Computed values

BiNi4Sr2Sb3 (space group P-4m2) by r2SCAN -> average QTAIM charge of Sr 1.39 e, average QTAIM charge of Ni -0.34 e, average QTAIM charge of Bi -0.09 e, average QTAIM charge of Sb -0.45 e